Simulation summary

CoLaBaO4 in #107
functional: optB88-vdW
remark: doubtful: it includes the strain energy of another functional's geometry
formation energy from the elements: -2.7 eV atom⁻¹